Crystal	Space group	Theory	Result
Pb2Ti4O9F2	C2/m	r²SCAN	mean Bader basin volume (Pb) 20.2 Å³; mean Bader basin volume (Ti) 6.9 Å³; mean Bader basin volume (O) 13.2 Å³; mean Bader basin volume (F) 12.3 Å³
BaHgPa$_{2}$O$_{7}$	I-4m2, No. 119	r²SCAN	mean Bader basin volume (Ba) 22.5 Å³; mean Bader basin volume (Hg) 23.8 Å³; mean Bader basin volume (Pa) 16.1 Å³; mean Bader basin volume (O) 16.1 Å³
C$_{16}$H$_{13}$ClFN$_{3}$O$_{2}$S	P-1, No. 2	r2SCAN+rVV10	mean Bader basin volume (F) 16.6 Å³
PbAlO(BO3)	Pbcn	r²SCAN	mean Bader basin volume (Pb) 23.6 Å³; mean Bader basin volume (Al) 3.2 Å³; mean Bader basin volume (B) 1.6 Å³; mean Bader basin volume (O) 13.5 Å³
CuIrTe$_{4}$	C2/m, No. 12	r2SCAN+rVV10	mean Bader basin volume (Cu) 14.4 Å³; mean Bader basin volume (Ir) 20.2 Å³; mean Bader basin volume (Te) 27.8 Å³
RbNiBr$_{3}$ (rubidium nickel tribromide)	P6$_{3}$/mmc, No. 194	r2SCAN+U+rVV10	mean Bader basin volume (Rb) 28.7 Å³; mean Bader basin volume (Ni) 10.9 Å³; mean Bader basin volume (Br) 34.1 Å³
Sr2CuNSe	P4/mmm	r²SCAN	mean Bader basin volume (Sr) 18.4 Å³; mean Bader basin volume (Cu) 18.0 Å³; mean Bader basin volume (N) 15.7 Å³; mean Bader basin volume (Se) 35.3 Å³
Y$_{3}$Pd$_{2}$Zn$_{7}$	R-3m, No. 166	r²SCAN	mean Bader basin volume (Y) 16.7 Å³; mean Bader basin volume (Pd) 20.0 Å³; mean Bader basin volume (Zn) 17.8 Å³
ordered Mg$_{1.5}$Hg$_{0.5}$Pt	P4/mmm, No. 123	r²SCAN	mean Bader basin volume (Mg) 5.6 Å³; mean Bader basin volume (Pt) 28.0 Å³; mean Bader basin volume (Hg) 29.9 Å³
LiTl$_{2}$CuCl$_{4}$	Fddd, No. 70	r2SCAN+rVV10	mean Bader basin volume (Li) 3.2 Å³; mean Bader basin volume (Tl) 31.0 Å³; mean Bader basin volume (Cu) 14.0 Å³; mean Bader basin volume (Cl) 29.0 Å³
EuZrAs$_{2}$	R-3m, No. 166	r²SCAN	mean Bader basin volume (Eu) 19.4 Å³; mean Bader basin volume (Zr) 14.8 Å³; mean Bader basin volume (As) 30.2 Å³
KP (potassium monophosphide)	P2$_{1}$2$_{1}$2$_{1}$, No. 19	r2SCAN+rVV10	mean Bader basin volume (K) 22.2 Å³; mean Bader basin volume (P) 32.2 Å³
CoO(SO$_{4}$)	C2/c, No. 15	r2SCAN+U	mean Bader basin volume (Co) 7.2 Å³; mean Bader basin volume (S) 3.4 Å³; mean Bader basin volume (O) 13.8 Å³
Cs$_{3}$UNp$_{2}$S$_{6}$	C2/m, No. 12	r2SCAN+rVV10	mean Bader basin volume (Cs) 36.2 Å³; mean Bader basin volume (U) 21.7 Å³; mean Bader basin volume (Np) 21.6 Å³; mean Bader basin volume (S) 31.6 Å³
HfZr$_{2}$Fe$_{4}$As$_{4}$	Pm, No. 6	r²SCAN	mean Bader basin volume (Hf) 14.1 Å³; mean Bader basin volume (Zr) 14.2 Å³; mean Bader basin volume (Fe) 13.3 Å³; mean Bader basin volume (As) 22.2 Å³
Ag$_{2}$F$_{5}$	C2/c, No. 15	r²SCAN	mean Bader basin volume (Ag) 13.9 Å³; mean Bader basin volume (F) 14.5 Å³
CaCuF$_{5}$	P2$_{1}$/c, No. 14	r²SCAN	mean Bader basin volume (Ca) 11.7 Å³; mean Bader basin volume (Cu) 7.0 Å³; mean Bader basin volume (F) 15.1 Å³
Ni$_{3}$Sb	Pmmn, No. 59	r²SCAN	mean Bader basin volume (Ni) 11.2 Å³; mean Bader basin volume (Sb) 16.4 Å³
Ce$_{2}$MgCu$_{2}$	P4/mbm, No. 127	r²SCAN	mean Bader basin volume (Ce) 24.2 Å³; mean Bader basin volume (Mg) 16.4 Å³; mean Bader basin volume (Cu) 26.1 Å³
NbVGa2	P4/mmm	r²SCAN	mean Bader basin volume (Nb) 16.1 Å³; mean Bader basin volume (V) 11.9 Å³; mean Bader basin volume (Ga) 16.5 Å³
ThNF (thorium nitride fluoride)	R-3m, No. 166	r²SCAN	mean Bader basin volume (Th) 18.5 Å³; mean Bader basin volume (N) 15.7 Å³; mean Bader basin volume (F) 13.0 Å³
BaIrAgGe	P4/nmm, No. 129	r²SCAN	mean Bader basin volume (Ba) 28.1 Å³; mean Bader basin volume (Ir) 21.0 Å³; mean Bader basin volume (Ag) 29.1 Å³; mean Bader basin volume (Ge) 21.4 Å³
rhombohedral NaBi2US6	No. 146	r2SCAN+rVV10	mean Bader basin volume (Na) 9.1 Å³; mean Bader basin volume (Bi) 22.7 Å³; mean Bader basin volume (U) 18.5 Å³; mean Bader basin volume (S) 31.1 Å³
Yb$_{2}$O$_{2}$(CN$_{2}$)	P-3m1, No. 164	r²SCAN	mean Bader basin volume (Yb) 12.5 Å³; mean Bader basin volume (C) 7.3 Å³; mean Bader basin volume (O) 13.0 Å³; mean Bader basin volume (N) 17.1 Å³